Q: What does transition-state theory on ωB97M-V//r2SCAN+rVV10 give for the reaction O-H* + MoOF4 → O-MoOF3* + HF on methylated amorphous SiO2 (a model of SiOCH), with 2.8 Si-CH3 and 1.4 OH per nm² (1.45 nm² cell, gas at 10 Pa) (remark: r2SCAN+rVV10 missed its lab check on sticking probabilities; one patch of a glass that a learned potential made; the slab may have a lower form)?
A: The Arrhenius parameter Ea for the rate constant from the adsorbed state at 250 °C is 0.85 eV, the lg(k/s⁻¹) for the reaction starting from the adsorbed state, 250 °C is 4.3, the log10 of the back-reaction rate constant in s⁻¹ at 250 °C is 7.7 and the log10 of the reaction probability at 250 °C is -5.2.